Task: estimate the r²SCAN result for Co2Ag [P-3m1, trigonal].
Answer: magnetic moment per atom 1.23 μB/atom

Task: estimate the HSE06 result for Sc substituting for Nb (next to 8 Nb) in Nb3Ru [P4/mmm] (1 in 24).
Answer: D(E) averaged from about 0.4 eV below to about 0.4 eV above EF 0.475 states/eV per atom

Q: What does TM give for WRh3(10-10) [P63/mmc, hexagonal] (14.1 Å film)?
A: The D(E) averaged from about 0.2 eV below to about 0.2 eV above EF is 0.846 states/eV per atom.

Task: estimate the r²SCAN result for CaCdPH [P63mc, hexagonal].
Answer: a 4.238 Å and lattice constant c 9.781 Å

Task: estimate the HSE06 result for Y4RhNi(001) [C2/c, monoclinic] (5.0 Å film).
Answer: calculated bandgap 0.00 eV

Task: estimate the HSE06 result for Fr2PdBr6(111) [Fm-3m, cubic] (18.6 Å film).
Answer: surface energy per unit area 0.06 J/m^2

Q: What does PBEsol+DMFT give for BaCoNiP2(100) [I-4m2, tetragonal] (5.7 Å film)?
A: The calculated bandgap is 0.00 eV.

Q: What does PBEsol give for a neutral As vacancy (site 1 of 3) in InAl5N3As3 [Cm] (36-atom cell)?
A: The D(E) averaged from about 0.4 eV below to about 0.4 eV above EF is 0.105 states/eV per atom.

Task: estimate the r²SCAN result for a neutral Au vacancy in Sr2AuZn3 [Fmmm, orthorhombic] (36-atom cell).
Answer: D(E) averaged from about 0.4 eV below to about 0.4 eV above EF 0.596 states/eV per atom

Task: estimate the HSE06 result for Ti2TaNbN4(100) [I4/mmm, tetragonal] (4.3 Å film) (remark: doubtful).
Answer: vacuum work function 2.55 eV

Task: estimate the r²SCAN result for In incorporated on the Zn sublattice (site 4 of 5) in MgZn5S4Se2 [Cm, monoclinic] (1 in 10).
Answer: substitution energy E_sub 1.85 eV

Task: estimate the r2SCAN+rVV10 result for AgMnSe2(11-20) [P-3m1, trigonal] (3.8 Å film).
Answer: magnetic moment per atom 1.00 μB/atom

Q: What does r2SCAN+SOC give for Ba2Zn(110) [I4/mmm, tetragonal] (11.5 Å film)?
A: The D(E) averaged from about 0.2 eV below to about 0.2 eV above EF is 0.995 states/eV per atom.

Task: estimate the PET-OMAD-S (machine-learned potential) result for YScCu [P4/nmm, tetragonal].
Answer: elastic tensor component C44 25.47 GPa, Hill-averaged Poisson ratio 0.329, longitudinal wave velocity of the polycrystalline aggregate 4.429 km s⁻¹, polycrystalline transverse sound velocity 2.237 km s⁻¹ and Debye characteristic temperature from elastic data 267.0 K

Task: estimate the r2SCAN+D3(BJ) result for neutral Te on the Sb site (site 2 of 3) in ScSbSeTe2 [P1, triclinic] (30-atom cell).
Answer: average outward displacement of the defect's nearest neighbors 0.024 Å and max. displacement of host atoms 0.120 Å

Q: What does MGGAC give for Sn incorporated on the In sublattice in InAl2As3 [Pmn21, orthorhombic] (1 in 4)?
A: The calculated largest energy gap near the Fermi level is 1.411 eV and the calculated energy of the lowest unoccupied state relative to the highest occupied state is 0.000 eV.